Calculated properties

Q: What does r²SCAN+rVV10 give for a surface Si atom (bonded to F and 3 O, and to N of the adsorbate; 0.9 Å below the adsorbate-free surface's top heavy atom) beside intact adsorbed NMe3 on a-SiO2 with F coverage of 4.1 nm⁻² (surface coverage 0.69 nm⁻²) (remark: one small patch, and a learned potential made the glass; the surface is metastable, as it has a lower form)?
A: The d(Si–F) is 1.60 Å, the shortest Si–O bond length is 1.64 Å, the longest Si–O bond length is 1.73 Å and the bond length between surface Si and adsorbate N is 2.16 Å.